DFT results

crystal & system & method & remark & result \\
\hline
unsupported (001) nanosheet comprising 6 cationic layers of orthorhombic Pca21-ZrO2 & polar c axis, 1×2 cell, 2 OH⁻ on the P+ face, 2 H⁺ on the P− face and 1 Ce_Zr per 53 Å², Ce in the P+ surface cation layer & PBEsol on r2SCAN+rVV10 geometries & the same calculation in r2SCAN+rVV10 missed its lab check & segregation energy from the film's middle (negative if favorable) -0.454 eV per Ce \\
MgO & Mg-site Sc, charge 0, spin 1/2, about D4h symmetry, nucleus: Sc with 6 O at 2.14 to 2.21 Å, part of the defect and with the most spin & r2SCAN on HSE06 geometries & not checked against measurements; a mean over unlike nuclei or directions; another electronic state than HSE06's; not a gapped ground state in this method & quadrupole coupling eQVzz/h of ⁴⁵Sc 23.5 MHz \\